According to r2SCAN, the point defect Te$_\text{S}$ (6-fold site) in Ca$_3$Sc$_3$ZnS$_8$ [R-3m] (1 in 16) has an a-axis length of 7.599 Å, a c-axis lattice parameter of 19.40 Å, a mean dopant–neighbour distance over the 6 closest atoms of 2.854 Å and a per-atom volume change ΔV/V$_0$ of 3.034 %.
According to PBEsol, Ni$_7$In$_3$(010) surface [C2/m] (7.6 Å film) has an E$_{surf}$ of 1.8 J/m^2.
At the r2SCAN+SOC level, Hf$_3$ZnGa$_3$(001) surface [C2/m] (12.3 Å film) (remark: doubtful: it includes the strain energy of another functional's geometry) shows an E$_{surf}$ of 2.0 J/m^2.
According to PBEsol, Ba$_6$Sr$_5$Ca [C2/m] (remark: doubtful: it relaxed to a cell whose proportions differ from the given one's by over 8%) has an average DOS within approximately ±0.4 eV of the Fermi level of 1.475 states/eV per atom.
At the r2SCAN level, Ti$_3$HfCN$_3$ [Pm-3m] shows an a-axis length of 4.343 Å.
At the r2SCAN+SOC level, Mg$_2$Pt(101) surface [I4/mcm] (18.9 Å film) (remark: doubtful) shows an average DOS within approximately ±0.2 eV of the Fermi level of 0.317 states/eV per atom.
According to SevenNet-l3i5 (machine-learned potential), Ti$_3$CoSi$_2$ [Pnnm] has a lowest q = 0 optical phonon frequency ν$_{opt}$ (minus sign if imaginary) of 85.97 cm-1.
According to r2SCAN, MgHgO$_2$(001) surface [C2/c] (8.0 Å film) has a computed energy gap of 2.7 eV.
According to r2SCAN, the (010) surface of SrCuCo2F8 [Cmmm] (10.8 Å film) has a work function φ of 5.7 eV.
According to HSE06, CsKLaBiSe$_4$ [P2/m] has a computed energy gap of 2.4 eV.
According to r2SCAN, the neutral point defect V$_\text{Ge}$ (site 2 of 4) in Co$_3$NiGe$_8$ [C2] (36-atom cell) has an average outward movement of the atoms coordinating the defect site of 0.001 Å and a maximum host-atom displacement Δr$_{max}$ of 0.382 Å.
According to LDA, BaGeP$_2$(110) surface [I-42d] (20.3 Å film) (remark: doubtful: it includes the strain energy of another functional's geometry) has an E$_{surf}$ of 0.6 J/m^2.
According to PBE0, a neutral Br vacancy in Rb2SeF4Br2 [I4/mmm] (36-atom cell) (remark: doubtful) has a computed max. energy gap near E$_F$ of 2.592 eV.
At the r2SCAN level, YNiIn [P-62m] shows a formation energy from the elements of -0.6 eV atom⁻¹.
At the r2SCAN level, FeGa$_4$In [I4/mcm] shows a net magnetization of 0.3 Bohr magnetons per atom.
At the HSE06 level, the point defect Mo$_\text{Cu}$ in delafossite copper(I) gallium oxide (14.3% Mo) (remark: doubtful: the result may have an error that comes from the set-up or the analysis) shows a largest local spin magnetic moment μ$_{spin}$ of 2.474 μB.
According to HSE06, InGa$_4$P$_5$(11-20) surface [R3m] (5.9 Å film) has a conduction band minimum below the vacuum level of 4.7 eV.
According to MACE-MPA-0 (machine-learned potential), the neutral point defect V$_\text{O}$ (3-fold site) in La$_4$Zr$_3$O$_{12}$ [R-3] (38-atom cell, from the pure elements) has a formation energy of 6.2 eV.
According to HSE06, the point defect In$_\text{Pb}$ (site 3 of 3) in Pb$_4$SSe$_3$ [Pmm2] (12.5% In) has a computed E$_{LUMO}$ − E$_{HOMO}$ of 0.000 eV.
At the HSE06 level, HfZrTi$_6$Pd$_8$In$_4$Sb$_4$ [C2] shows a mean Zr–neighbor distance (10 nearest neighbors) of 2.952 Å and a mean Hf–neighbor distance (10 nearest neighbors) of 2.947 Å.
According to TASK, Pt substituting for Ge in MgGeP2 [I-42d] (1 in 8) has a computed max. energy gap near E$_F$ of 1.158 eV and a computed E$_{LUMO}$ − E$_{HOMO}$ of 0.000 eV. In the lab, undoped MgGeP2 (sphalerite, F-43m) shows a band gap of 2.0 eV.
At the PBEsol level, NbWGe$_4$(110) surface [C2/m] (9.3 Å film) shows an average DOS within approximately ±0.2 eV of the Fermi level of 0.544 states/eV per atom.
According to HSE06, the point defect Zr$_\text{La}$ in LaTiPO [P4/nmm] (1 in 8) has an average DOS within approximately ±0.4 eV of the Fermi level of 0.351 states/eV per atom.
According to PBEsol, a neutral Sc vacancy (15-fold site) in Sc3Pd2Zn7 [C2/m] (36-atom cell) has an average DOS within approximately ±0.4 eV of the Fermi level of 0.661 states/eV per atom.
At the r2SCAN+D3(BJ) level, a freestanding sheet of TeP$_2$O$_6$F$_2$ [P-3] (1 layer) shows a formation energy from the elements of -2.1 eV atom⁻¹.
At the BEEF-vdW level, LaPt$_4$CuGa$_2$(11-20) surface [R-3m] (10.6 Å film) shows a work function φ of 4.6 eV.
At the PBEsol level, the neutral point defect Hf$_\text{Ir}$ in HfZrMoIr [F-43m] (32-atom cell) shows an average DOS within approximately ±0.4 eV of the Fermi level of 0.651 states/eV per atom.
At the r2SCAN level, Sr$_3$MgIn$_2$(110) surface [P4/mmm] (8.6 Å film) shows an average nearest-neighbor distance ⟨d$_{NN}$⟩ of 3.474 Å, a vertical distance between the film's topmost and bottommost nuclei of 5.895 Å and a minimum nearest-neighbour distance of 3.430 Å.
According to r2SCAN, Hf$_2$ZrNi [P4/mmm] has an a-axis length of 3.188 Å and a c-axis lattice parameter of 7.500 Å.
According to rev-vdW-DF2, a freestanding sheet of WMoS$_2$Se$_2$ [Pmc2$_1$] (1 layer) has a conduction band minimum below the vacuum level of 4.1 eV.
According to optB88-vdW, Nb$_3$Se$_4$ [P6$_3$/m] has an average DOS within approximately ±0.4 eV of the Fermi level of 0.464 states/eV per atom.
At the LDA level, the neutral point defect V$_\text{Tl}$ in RbTlC$_2$O$_6$ [R-3] (40-atom cell) shows a total spin moment per cell of 3 μB and a largest local spin magnetic moment μ$_{spin}$ of 0.226 μB.